AgSrI5Br [No. 1] by PET-OMAD-S (machine-learned potential) => bulk modulus 9 GPa
ordered InSe0.75S0.25 [No. 8] by HSE06+D3(BJ) (remark: without LO-TO splitting) => top optical phonon 293 cm-1
D019 Fe3Ga [P63/mmc], -1.6% biaxial strain in the (10-10) plane by PET-OMat-S (machine-learned potential) => lowest optical phonon at the zone centre (negative if imaginary) 119.9 cm⁻¹
AuAg3CsRbP2 [No. 8] by PET-OMat-S (machine-learned potential) => energy of formation -0.28 eV/atom